First-principles data

Q: What does r²SCAN give for AlPtZr [P-62c, No. 190]?
A: The mean imaginary dielectric constant ε₂ due to interband transitions at wavelengths of 800 to 2500 nm is 29.

Q: What does r2SCAN+rVV10 give for Cl8KRb3Tl4 [R-3m, No. 166]?
A: The ⟨V_Bader⟩(Rb) is 27.9 Å3, the ⟨V_Bader⟩(K) is 22.1 Å3, the ⟨V_Bader⟩(Tl) is 33.1 Å3 and the ⟨V_Bader⟩(Cl) is 36.1 Å3.

Task: estimate the r²SCAN result for L12 CrNi3 [Pm-3m, No. 221].
Answer: Cr magnetic moment 2.56 Bohr magnetons and Ni magnetic moment -0.18 Bohr magnetons

Q: What does r2SCAN+rVV10 give for RaNpS3 [Pnma]?
A: The size of the spin moment per neptunium atom with spin-orbit interaction included is 2.73 Bohr magnetons and the net spin magnetic moment including spin–orbit interaction is 2.87 μB per formula unit.